First-principles data

[Co(C2H3N3)(H2O)5]²⁺ in aqueous solution, octahedral, quartet, ligand bound by 1 ring N, protonated at ring N; ligand, in any protonation state: 1,2,3-triazole by B3LYP-D4/C-PCM with no outer waters => length of the bond between Co and the ring N of the ligand 2.106 Å, shortest bond distance between cobalt and an aqua ligand 2.121 Å, max. cobalt–water bond length r(Co–Ow) 2.147 Å
[Co(C3H4N2)(OH)(H2O)4]²⁺ in aqueous solution, octahedral, singlet, ligand bound by 1 ring N, protonated at ring N; ligand, in any protonation state: pyrazole by B3LYP-D4/C-PCM with no outer waters => length of the bond between Co and the ring N of the ligand 1.905 Å, d(Co–OH) 1.844 Å, shortest bond distance between cobalt and an aqua ligand 1.928 Å, max. cobalt–water bond length r(Co–Ow) 1.983 Å